[DFT (r2SCAN)] VO2 (P-1), (100) face, 9.2 Å film: E_surf = 0.68 J m⁻²
[hybrid DFT (HSE06)] NbAuAl (P-6m2), (11-20) face, 8.7 Å film (remark: doubtful: it includes the strain energy of another functional's geometry): E_surf = 1.74 J m⁻²
[hybrid DFT (HSE06)] epsilon-Cu3Sn (Pmmn), (001) surface, 4.8 Å film (remark: doubtful: it includes the strain energy of another functional's geometry): E_surf = 0.80 J m⁻²
[DFT (r2SCAN)] Ag5Al2 (R-3m), (0001) face, 15.8 Å film: E_surf = 0.93 J m⁻²
[DFT (r2SCAN)] Ca5PdAg4 (P4/mmm), (110) face, 5.1 Å film: E_surf = 0.62 J m⁻²
[DFT (PBEsol)] MgPdGa (Pnma), (100) face, 5.8 Å film: E_surf = 1.15 J m⁻²
[MACE-MPA-0 (machine-learned potential)] GaSn2Bi (I-42d), (110) surface, 4.5 Å film: E_surf = 0.31 J m⁻²
[BEEF-vdW] InAl2B2As5 (R3m), (11-20) face, 3.8 Å film (remark: doubtful: it includes the strain energy of another functional's geometry): E_surf = 0.35 J m⁻²
[HISS+SOC] Au2ZnAl2 (Pmmn), (010) face, 6.5 Å film (remark: doubtful: it includes the strain energy of another functional's geometry): E_surf = 1.16 J m⁻²
[hybrid DFT (HSE06)] Hf2PdSi2 (C2/m), (100) face, 13.4 Å film (remark: doubtful: it includes the strain energy of another functional's geometry): E_surf = 2.19 J m⁻²
[hybrid DFT (HSE06)] Sc3PdO (Cmcm), (110) face, 9.5 Å film (remark: doubtful: it includes the strain energy of another functional's geometry): E_surf = 1.36 J m⁻²
[vdW-DF-cx] CaMgLa2 (P4mm), (110) surface, 13.0 Å film (remark: doubtful: it includes the strain energy of another functional's geometry): E_surf = 0.81 J m⁻²
[hybrid DFT (HSE06)] Ti2NbRu6Al3 (P-3m1), (10-10) surface, 3.7 Å film (remark: doubtful: it includes the strain energy of another functional's geometry): E_surf = 2.99 J m⁻²
[DFT (r2SCAN)] TiTaMn (I4mm), (100) face, 10.6 Å film: E_surf = 2.14 J m⁻²
[SCAN+rVV10] Al2PAs (R-3m), (11-20) face, 7.2 Å film (remark: doubtful: it includes the strain energy of another functional's geometry): E_surf = 0.81 J m⁻²
[hybrid DFT (HSE06)] HfNbSn (I4/mmm), (100) face, 6.0 Å film (remark: doubtful: it includes the strain energy of another functional's geometry): E_surf = 2.13 J m⁻²